Within r²SCAN ΔSCF on r²SCAN+rVV10 geometries, a P atom (bonded to 3 Cl, and to Ru of the surface) of intact adsorbed PCl3 on Ru(0001) slab with H adatoms in threefold fcc sites at full monolayer coverage (adsorbate coverage of 0.99 per nm²) (remark: not checked against measurements) is found to have a core-level P 2p3/2 binding-energy shift (relative to P bonded to 3 Cl in gaseous PCl3, after adding the adsorbate-free surface's work function) of -2.42 eV, an initial-state part of the P 2p3/2 shift (relative to P bonded to 3 Cl in gaseous PCl3, after adding the adsorbate-free surface's work function) of 0.91 eV and a final-state (screening) part of the P 2p3/2 shift (relative to P bonded to 3 Cl in gaseous PCl3, after adding the adsorbate-free surface's work function) of -3.33 eV.